DFT results

LiSrBi (P63/mmc, #194), temperature: 600, bands: hse06, carriers: electrons, doping: 19
functional: AMSET without the carriers' screening of phonons (r2SCAN's bands fitted to HSE06's, with spin-orbit coupling)
n-type Seebeck coefficient S (10¹⁹ cm⁻³, 600 K, AMSET): -398 uV/K